{"formula": "AlCu2O4Sc", "sg": "P-6m2", "xc": "DFT (LDA)", "electron effective mass [m_e]": 0.64}
{"formula": "Al3InN4", "sg": "P3m1", "case": "at a pressure of 8 GPa", "xc": "DFT-PBE", "electron effective mass [m_e]": 0.29}
{"formula": "CuIn2LiSe4", "sg": "I-4", "xc": "DFT-PBEsol", "electron effective mass [m_e]": 0.08}
{"formula": "Ag2F5Li3", "sg": "Immm", "case": "biaxially strained by -0.8% in the (001) plane", "xc": "PBEsol+D3(BJ)", "electron effective mass [m_e]": 0.87}
{"formula": "wurtzite BP", "sg": "P63mc", "case": "+1% biaxial strain in the (0001) plane, other dimensions held", "xc": "DFT (LDA)", "electron effective mass [m_e]": 0.33, "measured": "unstrained BP (zincblende, F-43m): electron mass = 0.67 m_e (300 K)"}
{"formula": "GaN7Sc4Y2", "sg": "R3m", "case": "fixed Y2Sc4InN7 cell", "xc": "DFT-PBE", "electron effective mass [m_e]": 0.29}
{"formula": "CaCsF3", "sg": "Pm-3m", "case": "fixed CsPbF3 cell", "xc": "DFT-PBE", "electron effective mass [m_e]": 0.48}
{"formula": "GaN2Y", "sg": "R3m", "xc": "MS2", "electron effective mass [m_e]": 0.14}
{"formula": "C8GeSi7", "sg": "P3m1", "xc": "DFT-PBE", "electron effective mass [m_e]": 0.38}
{"formula": "NiPS3", "sg": "C2/m", "case": "biaxially strained by -0.5% in the (001) plane", "xc": "rev-vdW-DF2", "remark": "doubtful", "electron effective mass [m_e]": 1.09}
{"formula": "double perovskite Ca2O6SiTi", "xc": "DFT-r2SCAN", "electron effective mass [m_e]": 1.10}
{"formula": "Sc7GaN8", "sg": "C2/m", "xc": "DFT-r2SCAN", "electron effective mass [m_e]": 0.30}
{"formula": "F14GeSiTl6", "sg": "Cmmm", "case": "at a pressure of 4.5 GPa", "xc": "revPBE", "electron effective mass [m_e]": 0.47}
{"formula": "ClFHTl", "sg": "Ima2", "xc": "DFT-PBEsol", "electron effective mass [m_e]": 0.39}
{"formula": "Mo2O12TeW", "sg": "Cm", "case": "biaxially strained by -1% in the (001) plane", "xc": "DFT-PBEsol", "electron effective mass [m_e]": 0.71}
{"formula": "MgCd2O3", "sg": "P3m1", "xc": "DFT-PBE", "electron effective mass [m_e]": 0.11}
{"formula": "alpha-N4Si3", "case": "biaxially strained by +0.75% in the (0001) plane", "xc": "GFN1-xTB (tight binding)", "electron effective mass [m_e]": 0.86, "measured": "N4Si3 (amorphous): electron mass = 0.5 m_e (film, approximate value)"}
{"formula": "HfO9Pb3Ti2", "sg": "Cmmm", "xc": "SCAN", "remark": "doubtful", "electron effective mass [m_e]": 0.76}
{"formula": "AgAl3Cu2O6", "sg": "C2/m", "xc": "revPBE+D3(BJ)", "electron effective mass [m_e]": 0.62}
{"formula": "LaO4Ta", "sg": "Cmc2_1", "case": "+1.5% shear deformation between [100] and [010]", "xc": "DFT-r2SCAN", "electron effective mass [m_e]": 1.52}
{"formula": "Ge5SSeTe3", "sg": "Cm", "case": "+3% uniaxial strain along [010]", "xc": "DFT (LDA)", "electron effective mass [m_e]": 0.18}
{"formula": "Cd7S6Se", "sg": "R3m", "case": "biaxially strained by -1.5% in the (0001) plane", "xc": "PW91", "electron effective mass [m_e]": 0.11}
{"formula": "GeSi", "sg": "R3m", "case": "(11-20) biaxial strain, ε∥ = +1%, ε⊥ = 0", "xc": "GFN1-xTB (tight binding)", "remark": "doubtful: the gap is so narrow that the bands may be inverted", "electron effective mass [m_e]": 0.31}
{"formula": "In2N4ScY", "sg": "Fmmm", "xc": "DFT (LDA)", "electron effective mass [m_e]": 0.19}
{"formula": "Ge2SbScTe5", "sg": "P3m1", "case": "biaxially strained by +1% in the (10-10) plane", "xc": "rev-vdW-DF2", "remark": "doubtful: the k-points may have missed a band edge, or a crossing of bands", "electron effective mass [m_e]": 0.16}
{"formula": "Al3InO8Zn2", "sg": "R-3m", "case": "at a pressure of 8 GPa", "xc": "r2SCAN+D3(BJ)", "electron effective mass [m_e]": 0.34}
{"formula": "Ba2YNbO6", "sg": "Fm-3m", "case": "-3% uniaxial strain along [111]", "xc": "DFT-PBEsol", "electron effective mass [m_e]": 0.62}
{"formula": "O6ScSr2Ta", "sg": "P4/mmm", "xc": "r2SCAN+rVV10", "remark": "doubtful", "electron effective mass [m_e]": 0.46}
{"formula": "SbBN2", "sg": "R3", "xc": "r2SCAN+D3(BJ)", "remark": "doubtful", "electron effective mass [m_e]": 1.53}
{"formula": "Ge2Si", "sg": "Imma", "case": "+0.75% shear deformation between [001] and [100]", "xc": "DFT-r2SCAN", "electron effective mass [m_e]": 0.22}
{"formula": "hexagonal Gd2O3", "sg": "P-3m1", "xc": "DFT-r2SCAN", "remark": "doubtful", "electron effective mass [m_e]": 0.73}
{"formula": "Lu2PCl2Br", "sg": "P2/m", "xc": "rev-vdW-DF2", "electron effective mass [m_e]": 0.82}